Calculated properties

HISS gives an O vacancy close to the o-Hf0.5Zr0.5O2(100)/a-SiO2 heterointerface (d = 3.0 Å from interface 2 into the orthorhombic Hf0.5Zr0.5O2 layer, nearest neighbours 2 Hf, 1 Zr) (remark: one site in one model; the same calculation in HSE06 missed its lab check) a transition level above valence band of orthorhombic Hf0.5Zr0.5O2 (+2/+1) of 4.85 eV.